ZrNi2Cu (P4/mmm) | DFT (PBEsol) | enthalpy of formation -0.25 eV/atom
Rh3P3I4Cl2 (Cm) | DFT (LDA) | G_H 15.93 GPa | E_VRH 42.30 GPa | highest Γ-point phonon frequency of the simulation cell 536.6 cm^-1 | mixing enthalpy with respect to P3m1 RhPCl2 and P3m1 RhPI2 -1.725 meV/atom | VRH Poisson's ratio 0.328
NaHS (P21/m) | DFT (PBEsol) | ε_s 8.1
K2YBiS4 (P2/m), +2.25% strain along [100], no Poisson relaxation | PET-OMAD-S (machine-learned potential) | lowest zone-centre optic mode frequency (negative when imaginary) 58.19 cm^-1
Mo2H (I4_1/amd), lattice parameters set to V2H values | hybrid DFT (HSE06) | calculated band-gap energy 0.00 eV
HfS2 (Fd-3m) | PET-OMAD-S (machine-learned potential) | G_H 29.35 GPa | E_VRH 72.21 GPa | elastic tensor component C11 73.02 GPa | elastic tensor component C12 30.40 GPa | elastic tensor component C44 36.36 GPa | VRH Poisson's ratio 0.230
Mo2SnN (R3m) | hybrid DFT (HSE06) | enthalpy of formation 0.08 eV/atom
InAlGa2As2Sb2 (Pm) | hybrid DFT (HSE06) | enthalpy of formation -0.33 eV/atom
KS8 (I-4m2) | hybrid DFT (HSE06) | volume 31.1 Å³ per atom
OsAlCl6 (R-3m) | DFT (PBEsol) (remark: not the ground state) | volume 33.5 Å³ per atom
orthorhombic LaLuO3, (001) plane strained biaxially by +2% | PET-MAD-S 1.6 (machine-learned potential) | volume 14.8 Å³ per atom
KRhSe2 (P-3m1) | DFT (PBEsol) | bulk modulus K 58 GPa